Simulation summary

Calculations on a sheet of MoSeTe [P-3m1] (2 layers) with LDA yield an ionisation energy of 5.7 eV.